Calculated properties

Compound; Symmetry; Case; Method; Remark; Result
ZrTaFe₂; No. 123; -; r2SCAN + spin-orbit coupling; -; Fe orbital moment for magnetization along the c axis 0.027 μ_B
Cu₂NiInS₄; No. 121; -; r2SCAN + spin-orbit coupling; -; "MAE density -0.037 MJ/m³; magnetocrystalline anisotropy (MCA) -0.035 meV per magnetic atom"
SrScOsO6; P312; -; r2SCAN meta-GGA; -; "EFG Vzz (Os) 15.1 ×10²¹ V/m²; Os quadrupolar asymmetry parameter ηQ 0.07; Os quadrupolar coupling constant CQ (absolute value) 313 MHz; highest pure quadrupole resonance frequency of osmium 157 MHz"
ZnGa₂TeSe₃; No. 1; -; r2SCAN+rVV10; -; "√⟨u²⟩ per Cartesian component for Zn at 298 K 0.115 Å; √⟨u²⟩ per Cartesian component for Ga at 298 K 0.104 Å; √⟨u²⟩ per Cartesian component for Te at 298 K 0.100 Å; √⟨u²⟩ per Cartesian component for Se at 298 K 0.102 Å"
Co₄PdPt₄; No. 139; -; r2SCAN + spin-orbit coupling; -; "MAE density 2.95 MJ/m³; magnetocrystalline anisotropy (MCA) 0.56 meV per magnetic atom; anisotropy field Ba 8.1 T; magnetic hardness parameter √(K/(μ₀M_s²)) 2.11; theoretical maximum energy product 166 kJ/m³"
ScAlIrO₆; No. 163; -; r2SCAN meta-GGA; -; magnetization M 0.00 Bohr magnetons per atom
LaIr₄In₂Ge₄; No. 121; 193Ir Mössbauer spectrum; r2SCAN meta-GGA; -; "iridium quadrupole splitting Δ -1.95 mm/s; EFG Vzz (Ir) -12.6 ×10²¹ V/m²; Ir quadrupolar asymmetry parameter ηQ 0.09"
copper(I) chloride (100) (F-43m)/zinc germanium phosphide (100) (I-42d) junction, lattice match 2; -; -; HSE06 hybrid DFT; this method missed its lab check; "valence band step from ZnGeP₂ to CuCl 0.65 eV; conduction band step from ZnGeP₂ to CuCl 1.14 eV"
Ca2MgIr2; Immm; 193Ir Mössbauer spectrum; r2SCAN meta-GGA; -; "iridium quadrupole splitting Δ -2.99 mm/s; EFG Vzz (Ir) -18.0 ×10²¹ V/m²; Ir quadrupolar asymmetry parameter ηQ 0.69"
IrPd₃B₂; No. 12; -; r2SCAN meta-GGA; -; "EFG Vzz (Ir) -24.0 ×10²¹ V/m²; Ir quadrupolar asymmetry parameter ηQ 0.44; Ir quadrupolar coupling constant CQ (absolute value) 474 MHz; highest pure quadrupole resonance frequency of iridium 245 MHz"
Ba4Hf3O10; I4/mmm; Al on Hf's site, site 4e at 0 0 0.14, in the growth that favours it most; r2SCAN with HSE06 band edges; -; "charge-state 0 formation energy (EF at the VB maximum) 1.49 eV; charge-state -1 formation energy (EF at the VB maximum) 2.67 eV"
CaIn₂O₄; No. 227; Cl_O center, in the growth that favours it most; r2SCAN with HSE06 band edges; -; formation energy ΔEf with the Fermi level at the center of the bandgap -0.02 eV
Ag₃AsSe₄; No. 121; -; GW (G0W0 from HSE06); -; calculated Eg 0.94 eV
LaZnGe; No. 109; -; r2SCAN meta-GGA; -; magnetization M 0.00 Bohr magnetons per atom
Mg4P6ON12; I-43m; at 300 K; r2SCAN meta-GGA; -; "phonon frequency below which 50% of the heat is carried 79 cm-1; phonon frequency below which 90% of the heat is carried 188 cm-1"
Ba2TiSnO6; Fm-3m; interstitial H, in the growth that favours it most; r2SCAN with HSE06 band edges; further charges may be stable; formation energy ΔEf with the Fermi level at the center of the bandgap 0.79 eV